First-principles data

## In₄CaSrO₈ (No. 160)
r2SCAN meta-GGA results
quadrupole coupling size (Ca): 2.55 MHz
highest NQR line (Ca): 0.547 MHz

## CoAcRbO₄ (No. 11)
r2SCAN+U shifted to the HSE06 gap results
refractive index at 589 nm (nearly perpendicular to the ab plane): 1.91
refractive index at 589 nm (along b): 1.92
refractive index at 589 nm (at 5° from a): 2.06

## AlIn₄Mg₃ (No. 139)
r2SCAN meta-GGA results
remark: metallic, and in good metals electrons carry most of the heat
bulk over shear modulus: 3.25
longitudinal sound speed: 3.63 km/s
transverse sound speed: 1.70 km/s
mean sound speed: 1.91 km/s
Debye temperature: 202 K
minimum lattice thermal conductivity: 0.49 W/(m K)

## Ir2FeAl (Fm-3m)
r2SCAN meta-GGA results
absorption of a small sphere in water (400 to 700 nm): 8.6 μm²/μm³
absorption of a small sphere in water (700 to 1350 nm): 4.4 μm²/μm³

## Ta₂SrS₆ (No. 12)
r2SCAN+rVV10 results
elastic constant (C46): 1.9 GPa

## SnZn₂Pt₅ (No. 55)
r2SCAN meta-GGA results
states at the Fermi level per eV per atom of its element (Pt 5d): 0.16
states at the Fermi level per eV per atom of its element (Zn 3d): 0.004
states at the Fermi level per eV per atom of its element (Sn 5s): 0.018
states at the Fermi level per eV per atom of its element (Sn 5p): 0.16

## SnMnSr₂O₆ (No. 123)
r2SCAN+U results
mean electron mass: 0.41 electron masses

## Al₂MgTe₄ (No. 111)
r2SCAN+rVV10 results
hole mass (in the ab plane): 0.66 m_e
hole mass (along c): 3.3 m_e

## Mg(VO)₂(PO₄)₂·4H₂O (No. 87)
r2SCAN+U results
gap slope with pressure: 2.6 meV/GPa
theoretical gap slope with log volume: -0.21 eV
theoretical least direct gap slope with log volume: -0.30 eV
log moment slope with log volume: 0.25
hydrostatic bulk modulus: 78.6 GPa

## Ru2O3F3 (R-3)
r2SCAN meta-GGA results
mean Bader basin volume (Ru): 10.6 Å³
mean Bader basin volume (O): 13.1 Å³
mean Bader basin volume (F): 12.9 Å³

## Ba₄As₂O (No. 107)
r2SCAN+rVV10 shifted to the HSE06 gap results
theoretical onset above band gap: 0.03 eV
onset of direct absorption at 10 per μm: 2.30 eV
direct absorption at 589 nm: 7.9 per μm
efficiency of an ideal solar cell 0.5 μm thick by direct absorption: 31.3 %

## YHo₂K₃O₆ (No. 12)
r2SCAN meta-GGA results
mean Bader basin volume (K): 18.4 Å³
mean Bader basin volume (Ho): 13.4 Å³
mean Bader basin volume (Y): 12.7 Å³
mean Bader basin volume (O): 15.9 Å³

## ScZrFe (C2/m)
r2SCAN meta-GGA results
resistivity times mean free path along worst axis: 42.5 ×10⁻¹⁶ Ω m²

## Ti3Si (I4/mmm)
r2SCAN meta-GGA results
mean Bader charge (Ti): 0.61 e
mean Bader charge (Si): -1.84 e

## RhMgAs (No. 129)
r2SCAN meta-GGA results
energy of formation: -0.60 eV per atom

## Al₂Cu₄MnSc (No. 123)
r2SCAN meta-GGA results
width of hyperbolic range: 0.00 eV
mean interband ε2 from 800 to 2500 nm: 30

## ScHfPdCu (F-43m)
r2SCAN meta-GGA results
wavelength (dip in reflectance): 410 nm
reflectance (dip in reflectance): 26 %

## Co₅Ba₅O₁₄ (No. 5)
r2SCAN+U results
electrons per atom (filled shells, Ba 5p): 5.9
band centre from the valence band top (filled shells, Ba 5p): -10.80 eV
electrons per atom (filled shells, Co 3d): 6.9
band centre from the valence band top (filled shells, Co 3d): -3.56 eV
electrons per atom (filled shells, O 2p): 5.1
band centre from the valence band top (filled shells, O 2p): -2.44 eV

## Ag₂TeS (No. 8)
r2SCAN+rVV10 results
quadrupole coupling size (S): 26.9 MHz
highest NQR line (S): 13.5 MHz

## CuNdOSe (No. 129)
r2SCAN meta-GGA results
quadrupole coupling size (O): 0.543 MHz
highest NQR line (O): 0.163 MHz
field gradient Vzz (Se): -0.35 ×10²¹ V/m²
field gradient's asymmetry (Se): 0.00

## WO₉Se₃ (No. 9)
r2SCAN+SOC results
valence spin splitting: 0.00 meV
conduction spin splitting: 10 meV
conduction spin splitting coefficient α: 0.10 eV Å

## Sc5Co4Pt (P4/mmm)
r2SCAN meta-GGA results
reflectance (450 nm): 49 %
reflectance (550 nm): 44 %
reflectance (633 nm): 45 %
reflectance (650 nm): 44 %

## Sc3PdPt2Ga3 (P-62m)
r2SCAN meta-GGA results
reflectance (450 nm): 46 %
reflectance (550 nm): 57 %
reflectance (633 nm): 55 %
reflectance (650 nm): 54 %

## EuCuSn2 (Cmcm)
r2SCAN meta-GGA results
plasma frequency: 3.30 eV
rms Fermi velocity: 4.76 ×10⁵ m/s
resistivity times mean free path: 23.3 ×10⁻¹⁶ Ω m²
lowest plasma frequency: 2.32 eV
highest plasma frequency: 3.81 eV
resistivity times mean free path along best axis: 18.9 ×10⁻¹⁶ Ω m²

## Rb2Mg2TeO6 (C2/m)
r2SCAN+SOC results
valence spin splitting: 0.00 meV
valence spin splitting coefficient α: 0.00 eV Å
conduction spin splitting: 0.00 meV
conduction spin splitting coefficient α: 0.00 eV Å

## ScY (No. 62)
r2SCAN meta-GGA results
mean Bader charge (Y): 0.46 e
mean Bader charge (Sc): -0.46 e

## Cr₆ErGe₆ (No. 38)
r2SCAN meta-GGA results
elastic constant (C11): 268 GPa
elastic constant (C12): 42.4 GPa
elastic constant (C13): 49.3 GPa
elastic constant (C22): 161 GPa
elastic constant (C23): 17.9 GPa
elastic constant (C33): 169 GPa

## PuNiRbSe₃ (No. 11)
r2SCAN+rVV10 results
quadrupole coupling size (Ni): 17.4 MHz
highest NQR line (Ni): 8.71 MHz

## Np₂CeNa₃Se₆ (No. 12)
r2SCAN+rVV10 results
energy of formation: -1.81 eV per atom

## VAtO₅ (No. 9)
r2SCAN+rVV10 results
energy above hull: 39 meV/atom
density: 6.02 g/cm³
formation energy with spin-orbit coupling: -1.341 eV/atom

## CdC₇H₂O₆·3H₂O (No. 1)
r2SCAN meta-GGA results
bulk over shear modulus: 2.15
longitudinal sound speed: 4.45 km/s
transverse sound speed: 2.38 km/s
mean sound speed: 2.66 km/s
Debye temperature: 373 K
minimum lattice thermal conductivity: 1.1 W/(m K)

## Ga₃RhMg₂ (No. 15)
r2SCAN meta-GGA results
plasma frequency: 3.82 eV
rms Fermi velocity: 6.46 ×10⁵ m/s
resistivity times mean free path: 23.3 ×10⁻¹⁶ Ω m²
lowest plasma frequency: 3.49 eV
highest plasma frequency: 4.30 eV
resistivity times mean free path along best axis: 19.3 ×10⁻¹⁶ Ω m²